Simulation summary

SevenNet-0 (machine-learned potential) predicts that Al$_4$NiIr$_2$Ru (10$\bar{1}$0) [No. 166] (d$_{slab}$ = 3.6 Å) has a surface energy γ of 2.3 J m-2. revPBE gives PtMn$_3$ (0001) [No. 194] (d$_{slab}$ = 6.0 Å) (remark: doubtful: it includes the strain energy of another functional's geometry) a surface energy γ of 2.7 J m-2. GGA-PBE predicts that rock salt HfN (1 1 0) (d$_{slab}$ = 14.5 Å) has a surface energy γ of 2.6 J m-2. LDA predicts that MoTaN (1 0 0) [No. 129] (d$_{slab}$ = 4.6 Å) (remark: doubtful: it includes the strain energy of another functional's geometry) has a surface energy γ of 3.7 J m-2.